Computed values

* (100) orthorhombic UBN surface [Cmcm], film thickness 7.1 Å: optPBE-vdW electronic DOS in a window of about ±0.2 eV centered on the Fermi energy 1.575 states/eV per atom
* (100) tetragonal V<sub>8</sub>Ni surface [I4/mmm], film thickness 4.3 Å: r2SCAN meta-GGA (remark: doubtful: the cells may be in different spin or electronic states, so their differences needn't come from the stated change) electronic DOS in a window of about ±0.2 eV centered on the Fermi energy 1.280 states/eV per atom